Relaxed structures from a DFT study of these cases:
- C on N's site with added H near the interface of Al2O3 on GaN(0001)
- C on N's site near the interface of Al2O3 on GaN(0001)

They can include metastable forms and reference structures, such as a clean host or a free molecule. Learned potentials proposed many of the starting structures, and made any amorphous part.

A periodic cell (Al52CGa75H5N74O79, charge +1, net moment 1 μB), relaxed in r2SCAN:
286
Lattice="11.4785 0 0 -0.4415 11.47 0 -0.3313 -0.3754 23.6772" pbc="T T T"
N 7.857 5.499 0.039
N 0.793 10.089 0.04
N 8.735 2.461 0.114
N 2.522 4.007 0.062
N 10.949 4.786 0.134
N 6.536 0.174 0.232
N 0.332 1.69 0.19
N 4.748 6.267 0.176
N 6.96 8.558 0.154
N 3.902 9.365 0.193
N 1.681 7.062 0.251
N 10.04 7.835 0.295
N 9.154 10.896 0.286
Ga 5.156 1.485 0.669
Ga 2.155 2.199 0.693
Ga 7.349 3.741 0.677
Ga 4.307 4.466 0.743
Ga 2.543 10.629 0.744
Ga 10.47 3.007 0.773
Ga 1.225 5.241 0.797
Ga 9.569 6.007 0.806
Ga 6.554 6.753 0.775
Ga 3.477 7.573 0.82
Ga 0.339 8.357 0.832
Ga 5.667 9.831 0.827
Ga 10.965 11.339 0.799
Ga 8.295 0.735 0.852
Ga 8.681 9.09 0.886
N 5.182 1.442 2.662
N 2.108 2.201 2.666
N 10.496 2.969 2.723
N 7.391 3.73 2.678
N 4.303 4.487 2.707
N 1.224 5.26 2.739
N 6.529 6.787 2.734
N 2.538 10.622 2.707
N 10.95 11.374 2.742
N 8.283 0.693 2.78
N 9.606 6.015 2.755
N 3.435 7.561 2.756
N 0.349 8.328 2.767
N 8.719 9.091 2.81
N 5.647 9.855 2.763
Ga 3.428 0.937 3.336
Ga 5.635 3.215 3.33
Ga 6.503 0.185 3.365
Ga 0.351 1.697 3.353
Ga 8.72 2.484 3.371
Ga 2.546 3.973 3.352
Ga 10.936 4.748 3.378
Ga 7.835 5.498 3.363
Ga 4.76 6.269 3.351
Ga 1.669 7.041 3.385
Ga 10.054 7.802 3.387
Ga 6.952 8.568 3.406
Ga 3.868 9.357 3.364
Ga 0.793 10.11 3.395
Ga 9.174 10.884 3.395
N 6.513 0.178 5.318
N 3.42 0.932 5.3
N 0.341 1.688 5.315
N 8.73 2.465 5.331
N 5.637 3.22 5.296
N 2.538 3.974 5.312
N 10.931 4.742 5.332
N 7.842 5.511 5.32
N 4.758 6.281 5.306
N 1.66 7.034 5.332
N 10.055 7.801 5.341
N 3.867 9.354 5.315
N 0.78 10.1 5.342
N 9.176 10.875 5.347
N 6.961 8.582 5.352
Ga 5.182 1.444 5.942
Ga 4.308 4.495 5.924
Ga 3.431 7.562 5.931
Ga 11.383 -0.09 5.976
Ga 8.28 0.675 5.962
Ga 2.099 2.195 5.965
Ga 10.5 2.958 5.97
Ga 7.397 3.733 5.955
Ga 1.217 5.248 5.967
Ga 9.605 6.016 5.963
Ga 6.523 6.79 5.952
Ga 0.342 8.311 5.973
Ga 8.739 9.086 5.972
Ga 5.631 9.867 5.958
Ga 2.544 10.622 5.959
N -0.087 -0.108 7.936
N 8.284 0.658 7.921
N 5.172 1.444 7.894
N 2.09 2.183 7.933
N 10.504 2.94 7.935
N 7.402 3.732 7.913
N 4.306 4.506 7.876
N 1.204 5.233 7.924
N 9.601 6.009 7.923
N 6.538 6.809 7.905
N 3.435 7.569 7.869
N 0.341 8.303 7.928
N 8.759 9.081 7.931
N 5.633 9.88 7.912
N 2.535 10.615 7.912
Ga 8.726 2.441 8.538
Ga 5.621 3.226 8.508
Ga 2.557 3.971 8.531
Ga 4.758 6.299 8.487
Ga 6.971 8.612 8.524
Ga 3.865 9.347 8.531
Ga 6.503 0.201 8.565
Ga 3.424 0.916 8.564
Ga 0.334 1.657 8.605
Ga 10.904 4.733 8.573
Ga 7.835 5.52 8.562
Ga 1.691 7.024 8.57
Ga 10.061 7.776 8.569
Ga 0.789 10.081 8.573
Ga 9.186 10.871 8.577
N 5.609 3.246 10.445
N 4.787 6.32 10.417
N 6.473 0.268 10.524
N 3.401 0.902 10.523
N 8.716 2.436 10.48
N 2.59 3.941 10.5
N 7.802 5.527 10.535
N 6.987 8.67 10.465
N 3.878 9.386 10.473
N 9.209 10.878 10.532
N 0.318 1.613 10.602
N 10.844 4.703 10.557
C 1.728 6.977 10.553
N 10.061 7.744 10.553
N 0.796 10.043 10.552
Ga 7.375 3.708 11.045
Ga 1.19 5.182 11.021
Ga 2.102 2.172 11.138
Ga 10.447 2.9 11.137
Ga 4.354 4.561 11.064
Ga 6.51 6.876 11.093
Ga 3.489 7.616 11.112
Ga 0.356 8.248 11.097
Ga 8.763 9.116 11.114
Ga 5.63 9.943 11.083
Ga 8.265 0.668 11.194
Ga 5.11 1.527 11.189
Ga 2.547 10.597 11.195
Ga 9.53 5.995 11.28
Ga -0.529 11.268 11.307
H 8.323 0.587 12.727
O 7.298 3.334 12.866
O 1.069 4.846 12.86
O 4.805 4.801 12.902
O 6.607 7.394 12.858
O 3.93 7.551 12.913
O 9.092 8.966 12.946
O 5.323 10.043 12.896
O 4.655 2.003 12.986
O 1.834 2.255 12.981
O 10.388 2.914 13.091
O -0.263 10.673 13.109
O 2.529 10.747 13.083
O 9.102 6.16 13.152
O 0.464 7.798 13.263
H 1.146 8.41 13.613
Al 0.561 3.349 13.744
Al 8.156 7.672 13.701
Al 5.613 3.338 13.758
Al 5.321 8.435 13.827
Al 8.712 2.907 13.901
Al 4.098 6.091 13.907
Al 0.906 6.163 13.982
Al 4.124 10.92 13.987
Al 10.444 9.309 14.186
Al 1.127 11.13 14.318
Al 3.006 2.319 14.357
O 2.494 6.142 14.747
O 8.647 1.348 14.78
O -0.28 5.261 14.919
Al 9.383 5.755 14.946
O 6.966 8.654 14.866
O 5.552 0.515 15.007
O 4.158 3.593 14.985
O 4.282 9.452 15.002
O 3.108 0.664 15.146
O 5.096 6.874 15.094
O 9.634 7.695 15.113
O 0.429 0.754 15.212
O 6.671 3.003 15.223
O 8.961 4.053 15.165
O 0.678 9.556 15.202
O 1.475 3.059 15.264
O 9.392 10.327 15.28
Al 10.149 0.58 15.418
Al 7.026 1.207 15.615
O 7.554 5.992 15.66
Al 7.913 9.683 15.981
Al 6.501 7.345 16.151
Al 7.456 4.262 16.278
Al 4.518 0.861 16.514
Al 2.502 6.534 16.481
Al 0.705 2.055 16.627
O 7.215 11.127 16.595
Al 4.323 3.965 16.715
Al -0.101 5.212 16.706
Al 4.11 9.207 16.694
O 10.362 1.625 16.806
O 0.779 6.731 16.804
O 2.663 8.242 16.808
Al 0.949 8.911 16.87
O 9.75 5.883 16.971
Al 9.572 7.656 17.058
O 7.935 8.31 17.108
O 6.149 1.495 17.225
O 3.799 2.37 17.272
O 5.907 4.546 17.351
O 3.195 5.216 17.406
O 5.344 8.083 17.375
O 10.721 8.94 17.434
O 0.219 3.688 17.483
O 4.009 10.792 17.487
O 8.506 3.873 17.76
Al 9.497 2.482 18.04
Al 7.113 0.402 18.112
O 1.53 1.407 18.115
O 1.531 9.807 18.436
Al 9.051 5.398 18.712
O 8.495 1.197 18.756
Al 3.3 2.318 18.974
O 9.67 7.246 19.02
Al 5.072 7.692 19.085
Al 10.277 9.35 19.123
Al 1.55 -0.04 19.166
Al 5.884 4.646 19.188
O 5.91 10.82 19.289
O -0.624 11.062 19.288
Al 0.332 3.511 19.361
O 2.163 3.681 19.397
O 10.717 4.999 19.399
Al 2.923 5.337 19.386
O 4.64 6.02 19.403
O 1.651 6.651 19.432
O 3.743 8.828 19.43
O 8.687 10.154 19.371
Al 4.102 10.663 19.395
O 10.563 2.253 19.456
O 3.392 0.596 19.599
Al 9.878 0.538 19.687
O 4.819 3.268 19.659
O 7.523 5.22 19.704
Al 1.936 8.456 19.653
Al -0.216 6.691 19.839
O 6.502 8.113 19.947
Al 7.122 9.704 19.88
O 0.102 8.517 20.085
O 1.582 -0.295 21.123
O 6.735 2.088 21.335
O 0.523 3.649 21.297
O 3.037 5.164 21.305
O 3.974 10.624 21.338
O 9.34 0.655 21.414
O 3.405 2.288 21.543
O 5.796 4.776 21.53
O 2.034 8.639 21.474
Al 5.24 2.94 21.551
O 8.959 3.867 21.576
O 10.764 6.317 21.56
O 7.245 9.771 21.648
Al 3.154 0.459 21.679
Al 7.592 5.139 21.655
O 8.013 6.926 21.73
O 4.827 7.646 21.74
O 10.024 9.272 21.746
Al 2.231 3.652 21.84
Al 0.475 9.593 21.774
Al 8.343 2.145 21.908
Al 10.6 4.52 21.939
Al 6.629 8.08 21.896
Al 4.475 5.902 21.996
Al 3.658 9.002 22.018
Al 9.617 7.535 22.149
Al 8.769 10.495 22.145
H -0.026 1.292 22.846
H 6.242 -0.232 22.888
H 1.352 6.715 22.908
N 3.087 0.513 23.649
N 5.259 2.865 23.645

A periodic cell (Al52CGa75H5N74O79, charge +1, net moment 1 μB), relaxed in r2SCAN:
286
Lattice="11.4785 0 0 -0.4415 11.47 0 -0.3313 -0.3754 23.6772" pbc="T T T"
N 7.863 5.5 0.034
N 0.799 10.095 0.036
N 8.741 2.461 0.11
N 2.527 4.008 0.085
N 10.957 4.788 0.129
N 6.543 0.177 0.235
N 0.34 1.692 0.193
N 4.755 6.268 0.161
N 1.688 7.065 0.249
N 6.966 8.559 0.151
N 3.91 9.37 0.191
N 10.05 7.837 0.285
N 9.16 10.894 0.285
Ga 5.164 1.49 0.677
Ga 2.162 2.196 0.707
Ga 7.357 3.741 0.676
Ga 4.318 4.471 0.748
Ga 2.549 10.632 0.747
Ga 10.476 3.009 0.771
Ga 1.228 5.247 0.804
Ga 9.577 6.009 0.8
Ga 6.559 6.754 0.771
Ga 3.487 7.576 0.815
Ga 0.347 8.362 0.828
Ga 5.675 9.833 0.829
Ga 10.97 11.341 0.801
Ga 8.303 0.736 0.853
Ga 8.689 9.087 0.884
N 5.188 1.445 2.669
N 2.114 2.202 2.677
N 10.502 2.972 2.723
N 7.398 3.731 2.679
N 4.311 4.492 2.712
N 1.229 5.264 2.744
N 9.611 6.018 2.75
N 6.534 6.79 2.732
N 2.544 10.626 2.711
N 10.955 11.376 2.744
N 8.29 0.694 2.781
N 3.442 7.566 2.753
N 0.356 8.333 2.764
N 8.725 9.094 2.808
N 5.653 9.859 2.766
Ga 3.435 0.939 3.345
Ga 5.642 3.218 3.336
Ga 6.51 0.189 3.37
Ga 0.355 1.699 3.359
Ga 8.726 2.486 3.373
Ga 2.553 3.977 3.356
Ga 10.94 4.751 3.379
Ga 7.842 5.5 3.362
Ga 4.767 6.274 3.353
Ga 1.676 7.047 3.384
Ga 10.06 7.804 3.384
Ga 6.959 8.571 3.406
Ga 3.874 9.361 3.369
Ga 0.799 10.114 3.398
Ga 9.18 10.886 3.4
N 6.517 0.183 5.324
N 3.425 0.935 5.31
N 0.348 1.69 5.322
N 8.735 2.466 5.335
N 5.642 3.223 5.303
N 2.545 3.979 5.317
N 10.936 4.745 5.333
N 7.848 5.514 5.319
N 4.763 6.287 5.309
N 1.666 7.04 5.332
N 10.06 7.804 5.337
N 3.871 9.362 5.323
N 0.786 10.104 5.345
N 6.967 8.588 5.354
N 9.182 10.879 5.353
Ga 4.315 4.5 5.927
Ga 6.531 6.795 5.949
Ga 3.436 7.569 5.933
Ga 11.39 -0.09 5.986
Ga 8.284 0.677 5.969
Ga 5.187 1.446 5.953
Ga 2.105 2.2 5.971
Ga 10.506 2.961 5.972
Ga 7.403 3.735 5.956
Ga 1.221 5.254 5.963
Ga 9.611 6.021 5.963
Ga 0.345 8.315 5.971
Ga 8.748 9.087 5.975
Ga 5.638 9.873 5.963
Ga 2.545 10.628 5.972
N -0.077 -0.11 7.948
N 8.283 0.66 7.932
N 5.172 1.448 7.91
N 2.095 2.197 7.943
N 10.51 2.943 7.938
N 7.405 3.734 7.916
N 4.312 4.515 7.884
N 1.205 5.242 7.921
N 9.606 6.015 7.922
N 6.543 6.815 7.901
N 3.435 7.58 7.875
N 0.341 8.305 7.923
N 8.768 9.082 7.933
N 5.639 9.889 7.921
N 2.531 10.627 7.932
Ga 8.732 2.444 8.538
Ga 5.625 3.23 8.512
Ga 2.557 3.989 8.528
Ga 4.766 6.313 8.474
Ga 6.98 8.616 8.519
Ga 3.869 9.364 8.526
Ga 6.502 0.208 8.586
Ga 3.421 0.93 8.581
Ga 0.34 1.659 8.607
Ga 10.905 4.739 8.569
Ga 7.841 5.525 8.553
Ga 1.68 7.035 8.553
Ga 10.072 7.779 8.587
Ga 0.787 10.064 8.6
Ga 9.19 10.872 8.578
N 4.786 6.353 10.418
N 8.724 2.438 10.481
N 5.608 3.255 10.457
N 2.582 3.995 10.501
N 7.801 5.526 10.524
C 1.702 7.021 10.541
N 6.991 8.669 10.46
N 3.883 9.407 10.484
N 9.21 10.879 10.531
N 6.46 0.275 10.566
N 3.388 0.934 10.555
N 0.327 1.617 10.604
N 10.839 4.708 10.557
N 10.061 7.739 10.555
N 0.801 9.997 10.576
Ga 7.387 3.712 11.035
Ga 1.157 5.208 11.031
Ga 3.476 7.622 11.003
Ga 10.459 2.902 11.136
Ga 4.359 4.588 11.052
Ga 6.521 6.873 11.077
Ga 8.769 9.109 11.107
Ga 5.647 9.929 11.089
Ga 8.275 0.669 11.193
Ga 5.093 1.555 11.223
Ga 2.087 2.218 11.162
Ga 2.534 10.61 11.195
Ga 9.522 6 11.28
Ga 0.302 8.232 11.319
Ga -0.523 11.264 11.297
H 8.352 0.605 12.726
O 7.333 3.328 12.867
O 4.885 4.868 12.85
O 1.105 4.985 12.873
O 6.587 7.368 12.851
O 9.081 8.952 12.934
O 5.333 9.92 12.909
O 4.612 2.134 13.042
O 1.824 2.404 12.994
O 3.808 7.488 12.969
O 10.413 2.968 13.081
O 9.044 6.112 13.146
O -0.235 10.694 13.082
O 2.577 10.771 13.091
O 0.231 7.847 13.226
H 3.09 7.962 13.422
Al 5.678 3.415 13.713
Al 8.165 7.651 13.683
Al 0.545 3.517 13.795
Al 8.765 2.882 13.869
Al 5.384 8.332 13.883
Al 0.795 6.33 13.971
Al 4.164 10.808 13.972
Al 4.045 5.792 14.133
Al 10.574 9.207 14.095
Al 1.138 11.172 14.289
Al 3.004 2.421 14.351
O 8.646 1.336 14.764
O 2.401 6.261 14.789
O 4.087 3.961 14.949
O -0.308 5.2 14.865
Al 9.329 5.714 14.941
O 6.979 8.601 14.88
O 5.553 0.442 14.959
O 4.233 9.341 14.992
O 0.419 0.815 15.129
O 5.104 6.823 15.076
O 9.641 7.622 15.114
O 3.091 0.773 15.158
O 6.565 2.993 15.241
O 8.937 3.993 15.175
O 0.73 9.67 15.24
O 9.45 10.252 15.22
O 1.475 3.128 15.307
Al 10.154 0.511 15.374
Al 7.019 1.165 15.577
O 7.525 5.929 15.643
Al 7.98 9.629 15.963
Al 6.521 7.298 16.177
Al 7.445 4.212 16.301
Al 4.507 0.848 16.467
Al 0.688 2 16.589
Al 2.364 6.527 16.554
O 7.256 11.083 16.551
Al 4.345 4.05 16.735
Al -0.18 5.079 16.666
Al 4.063 9.15 16.706
O 10.368 1.454 16.83
O 0.689 6.535 16.922
O 2.559 8.242 16.87
Al 0.968 9.157 16.905
O 9.697 5.816 16.955
Al 9.637 7.607 17.051
O 7.974 8.256 17.1
O 6.148 1.425 17.183
O 3.84 2.421 17.188
O 5.927 4.571 17.387
O 3.213 5.266 17.433
O 5.325 8.043 17.364
O 10.757 8.939 17.432
O 3.976 10.77 17.438
O 0.041 3.556 17.478
O 8.504 3.808 17.769
Al 9.573 2.453 18.01
Al 7.154 0.366 18.07
O 1.567 1.401 18.076
O 1.558 9.887 18.482
O 8.506 1.189 18.738
Al 9.054 5.355 18.7
Al 3.288 2.328 18.89
O 9.706 7.226 18.987
Al 5.072 7.686 19.09
Al 10.279 9.335 19.123
Al 1.545 0.008 19.21
Al 5.888 4.648 19.23
O 5.909 10.803 19.244
O 2.139 3.683 19.326
O -0.621 11.051 19.305
Al 0.32 3.486 19.377
O 10.724 4.973 19.401
Al 2.926 5.329 19.395
O 4.644 6.022 19.442
O 3.747 8.835 19.403
O 8.685 10.138 19.353
Al 4.094 10.677 19.364
O 10.578 2.211 19.485
O 1.68 6.657 19.46
O 3.409 0.632 19.581
O 4.793 3.272 19.64
Al 9.866 0.519 19.682
O 7.541 5.212 19.708
Al 1.944 8.464 19.65
Al -0.191 6.676 19.806
O 6.508 8.106 19.94
Al 7.117 9.701 19.872
O 0.117 8.515 20.07
O 1.589 -0.259 21.135
O 6.733 2.095 21.329
O 0.541 3.64 21.3
O 3.041 5.138 21.306
O 3.977 10.636 21.319
O 9.325 0.642 21.41
Al 5.233 2.935 21.547
O 5.804 4.77 21.508
O 10.778 6.315 21.541
O 2.044 8.668 21.467
O 3.413 2.295 21.57
O 8.97 3.862 21.577
O 7.244 9.771 21.639
Al 3.17 0.474 21.689
Al 7.607 5.135 21.655
O 8.023 6.927 21.725
O 4.829 7.654 21.734
O 10.031 9.273 21.733
Al 0.481 9.61 21.768
Al 8.344 2.141 21.901
Al 2.237 3.644 21.877
Al 10.613 4.521 21.931
Al 6.636 8.078 21.893
Al 4.479 5.902 21.976
Al 3.667 9.018 22.017
Al 9.633 7.532 22.137
Al 8.769 10.489 22.145
H -0.012 1.294 22.849
H 6.248 -0.227 22.891
H 1.355 6.713 22.906
N 5.266 2.868 23.649
N 3.097 0.515 23.658

A periodic cell (Al52CGa75H5N74O79, charge +1, net moment 1 μB), relaxed in r2SCAN:
286
Lattice="11.4785 0 0 -0.4415 11.47 0 -0.3313 -0.3754 23.6772" pbc="T T T"
N 7.863 5.498 0.038
N 0.796 10.089 0.039
N 8.742 2.458 0.112
N 2.527 4.006 0.076
N 10.955 4.786 0.127
N 6.542 0.174 0.233
N 0.338 1.687 0.192
N 4.75 6.266 0.169
N 6.965 8.556 0.152
N 3.906 9.367 0.191
N 1.685 7.064 0.253
N 10.046 7.834 0.296
N 9.158 10.89 0.289
Ga 5.161 1.485 0.67
Ga 2.16 2.195 0.698
Ga 7.356 3.739 0.671
Ga 4.314 4.468 0.745
Ga 2.546 10.629 0.743
Ga 10.477 3.008 0.767
Ga 1.227 5.244 0.797
Ga 9.576 6.005 0.801
Ga 6.558 6.752 0.768
Ga 3.483 7.575 0.816
Ga 0.344 8.359 0.833
Ga 5.671 9.83 0.824
Ga 10.969 11.337 0.799
Ga 8.302 0.733 0.85
Ga 8.686 9.085 0.887
N 5.186 1.443 2.664
N 2.113 2.2 2.672
N 10.504 2.97 2.72
N 7.397 3.73 2.673
N 4.31 4.49 2.707
N 1.23 5.264 2.741
N 6.534 6.789 2.729
N 2.541 10.624 2.711
N 10.957 11.374 2.746
N 8.291 0.692 2.78
N 9.613 6.017 2.753
N 3.44 7.565 2.756
N 0.357 8.333 2.771
N 8.727 9.092 2.813
N 5.652 9.856 2.763
Ga 3.434 0.936 3.339
Ga 5.641 3.216 3.326
Ga 2.552 3.976 3.348
Ga 4.767 6.272 3.346
Ga 6.509 0.187 3.361
Ga 0.355 1.698 3.355
Ga 8.727 2.486 3.364
Ga 10.942 4.749 3.375
Ga 7.841 5.499 3.354
Ga 1.675 7.044 3.386
Ga 10.062 7.803 3.386
Ga 6.959 8.568 3.4
Ga 3.872 9.361 3.365
Ga 0.799 10.112 3.403
Ga 9.182 10.885 3.397
N 6.519 0.182 5.314
N 3.424 0.931 5.309
N 0.348 1.688 5.323
N 8.738 2.469 5.324
N 5.643 3.224 5.291
N 2.544 3.977 5.308
N 10.939 4.745 5.33
N 7.85 5.515 5.31
N 4.765 6.286 5.3
N 1.667 7.04 5.339
N 10.069 7.805 5.345
N 6.971 8.586 5.347
N 3.87 9.362 5.322
N 0.787 10.103 5.36
N 9.189 10.879 5.354
Ga 5.189 1.448 5.939
Ga 7.405 3.737 5.943
Ga 4.315 4.5 5.915
Ga 6.532 6.793 5.942
Ga 3.443 7.565 5.927
Ga 5.641 9.87 5.949
Ga 11.392 -0.086 5.988
Ga 8.287 0.682 5.952
Ga 2.106 2.202 5.964
Ga 10.505 2.962 5.966
Ga 1.224 5.249 5.961
Ga 9.611 6.019 5.956
Ga 0.351 8.312 5.982
Ga 8.749 9.086 5.968
Ga 2.55 10.626 5.973
N 8.292 0.668 7.91
N 5.173 1.451 7.891
N 2.095 2.198 7.934
N 10.51 2.946 7.932
N 7.41 3.738 7.898
N 4.309 4.516 7.866
N 1.209 5.239 7.918
N 9.607 6.018 7.913
N 6.546 6.814 7.892
N 3.447 7.577 7.865
N 8.775 9.084 7.927
N 5.644 9.884 7.9
N -0.072 -0.102 7.978
N 0.355 8.309 7.965
N 2.53 10.622 7.955
Ga 6.509 0.206 8.546
Ga 8.729 2.452 8.531
Ga 5.628 3.239 8.494
Ga 2.566 3.984 8.528
Ga 7.84 5.525 8.549
Ga 4.771 6.305 8.479
Ga 6.983 8.613 8.508
Ga 3.885 9.35 8.527
Ga 3.425 0.942 8.573
Ga 0.347 1.685 8.609
Ga 10.904 4.744 8.559
Ga 1.715 7.018 8.556
Ga 10.066 7.774 8.586
Ga 0.788 10.075 8.569
Ga 9.177 10.875 8.563
N 5.613 3.269 10.422
N 4.792 6.334 10.408
N 7.01 8.669 10.444
N 6.48 0.269 10.498
N 3.397 0.946 10.53
N 8.718 2.451 10.472
N 2.591 3.975 10.499
N 10.835 4.725 10.541
N 7.798 5.53 10.515
C 1.751 6.998 10.537
N 10.056 7.729 10.548
N 3.919 9.402 10.467
N 9.187 10.886 10.517
N 0.333 1.669 10.617
N 0.832 9.978 10.755
Ga 7.371 3.722 11.045
Ga 1.167 5.181 11.01
Ga 10.434 2.944 11.147
Ga 4.365 4.578 11.068
Ga 6.517 6.879 11.077
Ga 3.512 7.635 11.104
Ga 8.778 9.106 11.11
Ga 5.679 9.938 11.066
Ga 8.245 0.691 11.18
Ga 5.146 1.546 11.168
Ga 2.12 2.219 11.216
Ga 2.663 10.64 11.21
Ga 11.279 -0.058 11.293
Ga 9.504 5.992 11.286
Ga 0.303 8.063 11.327
H 0.654 10.088 11.818
H 8.337 0.601 12.709
O 1.063 4.992 12.845
O 6.62 7.396 12.835
O 4.772 1.952 12.938
O 7.302 3.365 12.865
O 4.769 4.79 12.91
O 3.942 7.547 12.895
O 9.105 8.966 12.93
O 5.378 10.018 12.88
O 1.82 2.425 13.044
O -0.189 10.696 13.035
O 10.371 2.982 13.079
O 9.051 6.126 13.146
O 2.591 10.837 13.092
O 0.211 7.829 13.224
Al 5.593 3.317 13.749
Al 8.169 7.673 13.681
Al 0.485 3.56 13.806
Al 5.339 8.4 13.818
Al 8.699 2.905 13.896
Al 4.054 6.095 13.908
Al 4.2 10.895 13.944
Al 0.84 6.337 13.967
Al 10.574 9.183 14.124
Al 1.161 11.169 14.338
Al 2.847 2.404 14.52
O 8.636 1.327 14.746
O 2.451 6.192 14.737
O -0.291 5.206 14.848
Al 9.347 5.729 14.938
O 6.985 8.627 14.857
O 5.519 0.501 15.016
O 4.124 3.59 14.995
O 4.291 9.434 14.98
O 0.391 0.795 15.143
O 5.103 6.863 15.068
O 9.648 7.634 15.11
O 3.021 0.747 15.225
O 6.655 2.986 15.22
O 8.968 4.015 15.189
O 0.703 9.641 15.228
O 9.444 10.26 15.212
Al 10.126 0.52 15.381
O 1.368 3.138 15.352
Al 7.015 1.184 15.601
O 7.54 5.951 15.663
Al 7.965 9.651 15.954
Al 6.511 7.325 16.141
Al 7.455 4.228 16.296
Al 4.492 0.854 16.515
Al 2.445 6.513 16.486
Al 0.628 1.988 16.636
O 7.252 11.104 16.561
Al 4.336 3.97 16.726
Al -0.138 5.093 16.653
Al 4.089 9.175 16.669
O 10.322 1.477 16.834
O 0.753 6.559 16.831
O 2.607 8.235 16.819
Al 0.976 9.076 16.886
O 9.741 5.833 16.963
Al 9.616 7.616 17.044
O 7.97 8.282 17.09
O 6.147 1.453 17.214
O 3.808 2.377 17.288
O 5.916 4.53 17.366
O 3.216 5.223 17.403
O 5.336 8.064 17.357
O 10.76 8.915 17.432
O 0.031 3.579 17.511
O 3.981 10.766 17.465
O 8.502 3.831 17.776
Al 9.544 2.464 18.038
Al 7.14 0.374 18.087
O 1.501 1.381 18.099
O 1.551 9.848 18.466
Al 9.059 5.366 18.705
O 8.492 1.19 18.764
Al 3.32 2.331 18.989
O 9.693 7.228 19.002
Al 5.071 7.683 19.071
Al 10.271 9.319 19.12
Al 1.533 -0.021 19.196
Al 5.891 4.645 19.2
O 5.904 10.799 19.257
O -0.631 11.031 19.31
Al 0.314 3.478 19.386
O 2.142 3.679 19.354
O 10.709 4.971 19.442
Al 2.921 5.33 19.374
O 4.642 6.014 19.414
O 1.662 6.648 19.44
O 3.742 8.817 19.421
O 8.679 10.13 19.355
Al 4.091 10.657 19.369
O 10.562 2.209 19.498
O 3.392 0.607 19.597
Al 9.863 0.509 19.687
O 4.819 3.272 19.672
O 7.532 5.216 19.706
Al 1.939 8.451 19.653
Al -0.202 6.675 19.828
O 6.499 8.099 19.941
Al 7.113 9.692 19.872
O 0.109 8.509 20.081
O 1.581 -0.282 21.135
O 6.734 2.086 21.344
O 0.534 3.631 21.309
O 3.039 5.147 21.3
O 3.975 10.624 21.326
O 9.327 0.634 21.418
O 3.404 2.29 21.545
O 5.803 4.776 21.532
O 2.037 8.647 21.473
Al 5.244 2.941 21.559
O 8.962 3.861 21.58
O 10.78 6.321 21.562
O 7.241 9.764 21.641
Al 3.161 0.46 21.677
Al 7.601 5.135 21.652
O 8.021 6.924 21.729
O 4.828 7.645 21.743
O 10.025 9.267 21.744
Al 0.474 9.595 21.768
Al 8.348 2.136 21.901
Al 2.234 3.648 21.863
Al 10.606 4.521 21.923
Al 6.631 8.073 21.891
Al 4.475 5.9 21.985
Al 3.662 9.005 22.014
Al 9.627 7.53 22.148
Al 8.764 10.482 22.147
H -0.016 1.288 22.848
H 6.248 -0.23 22.888
H 1.351 6.718 22.909
N 5.262 2.866 23.647
N 3.093 0.513 23.651
